DFT results

crystal, space group, theory, remark, ScInSi2O7–ScGaSi2O7 mixing energy (C2 endmembers as reference) [meV/atom]
Sc2InGaSi4O14, C2, vdW-DF2, doubtful: it includes the strain energy of another functional's geometry, 7.309